{"formula": "SnGeSi", "sg": "P3m1", "case": "neutral vacant Ge site (next to 4 Sn), 24 atoms per supercell", "xc": "DFT (r2SCAN)", "mean outward displacement of first-shell atoms from the defect site [angstrom]": -0.245, "greatest distance moved by any host atom [angstrom]": 0.413}
{"formula": "In2Al2P3Bi", "sg": "Pm", "case": "neutral Al-on-In antisite (next to 1 Bi and 3 P), 32-atom cell", "xc": "DFT (r2SCAN)", "mean outward displacement of first-shell atoms from the defect site [angstrom]": -0.146, "greatest distance moved by any host atom [angstrom]": 0.161}
{"formula": "TiHfCN", "sg": "R-3m", "case": "neutral vacant C site, 32 atoms per supercell", "xc": "DFT-PBEsol", "mean outward displacement of first-shell atoms from the defect site [angstrom]": 0.065, "greatest distance moved by any host atom [angstrom]": 0.082}
{"formula": "SrAuSi3", "sg": "I4mm", "case": "neutral Si-on-Au antisite, 25-atom cell", "xc": "DFT (r2SCAN)", "mean outward displacement of first-shell atoms from the defect site [angstrom]": 0.003, "greatest distance moved by any host atom [angstrom]": 0.058}